1. tetragonal SrTiO₃, Al–H defect pair (Al_Ti–Hᵢ), charge +1, spin 1/2, about C1 symmetry, nucleus: Ti with 6 O at 1.84 to 2.17 Å, 2.17 Å from the atom with the most spin: HSE06 hybrid DFT (remark: some of the distortion may be the host's own) principal titanium-47 hyperfine parameter closest to zero 0.30 MHz, intermediate-magnitude principal value of the ⁴⁷Ti hyperfine tensor 1.14 MHz, ⁴⁷Ti principal hyperfine coupling constant (largest in magnitude) 1.35 MHz, core correction A1c to the isotropic ⁴⁷Ti HFCC -0.44 MHz
2. rutile TiO2 (P42/mnm), Rh on Ti's site, charge 0, spin 1/2, about C2h symmetry, nucleus: Ti with 6 O at 1.92 to 1.99 Å, 3.58 Å from the atom with the most spin, mean of 4 alike: HSE06 hybrid DFT (remark: hardly checked against measurements for such a metal) principal titanium-47 hyperfine parameter closest to zero 0.56 MHz, intermediate-magnitude principal value of the ⁴⁷Ti hyperfine tensor 0.68 MHz, ⁴⁷Ti principal hyperfine coupling constant (largest in magnitude) 0.73 MHz, core correction A1c to the isotropic ⁴⁷Ti HFCC -0.04 MHz